Crystal & Space group & Theory & Remark & Volume [Å³ per atom] \\
\hline
CuLaO & P4/nmm & SevenNet-0 (machine-learned potential) & - & 20.2 \\
CoPd₅ & P4/mmm & r2SCAN & not the ground state & 14.4 \\